Simulation summary

| compound | symmetry | case | functional | remark | net moment [μB per atom] |
|---|---|---|---|---|---|
| Fe3Al2Si3 | P-1 | (100) surface, 8.4 Å film | BLYP | - | 0.18 |
| CoF3 | R-3c | - | PBE+U | not the ground state | 1.00 |
| CrPSe4 | C2/m | - | DFT-LDA | - | 0.49 |
| 1T-CrTe2 | P-3m1 | sheet, 1-layer | optB88-vdW | - | 0.80 |